Simulation summary

Q: What does r²SCAN+D3(BJ) give for InAlTe2S (Cm)?
A: The ρ is 4.909 g/cm3, the average nearest-neighbor distance is 2.523 angstrom, the lattice parameter a is 21.14 angstrom, the b lattice parameter is 4.070 angstrom, the c is 6.767 angstrom and the β (conventional cell) is 94.21 degrees.